Calculated properties

Calculations on Nb3TaN4 (space group #187) (+1% biaxial strain in the (10-10) plane) with DFT-PBEsol yield a near-Fermi-level density of states (DOS, window half-width ≈ 0.2 eV) of 0.193 states/eV per atom, a strain energy per atom of 4.350 meV per atom and an average of the two in-plane principal stresses (tension taken as positive) of 6.737 GPa.
With DFT-PBEsol, we obtain for CdSnAsBi (space group #160) (remark: doubtful) a near-Fermi-level density of states (DOS, window half-width ≈ 0.2 eV) of 0.093 states/eV per atom.
Calculations on a sheet of TaSe2 (+1.5% uniaxial strain along a shortest lattice vector) with DFT-PBEsol yield a near-Fermi-level density of states (DOS, window half-width ≈ 0.2 eV) of 0.785 states/eV per atom, a strain energy per atom of 1.981 meV per atom and a uniaxial stress as force per unit width (positive for tension) of 1.300 N/m.
With DFT-PBE, we obtain for ReMoTe4 (space group #187) a near-Fermi-level density of states (DOS, window half-width ≈ 0.2 eV) of 0.548 states/eV per atom, a spin polarization ratio near the Fermi energy of 28.32 % and a maximum atom-resolved spin moment of 0.501 μ_B.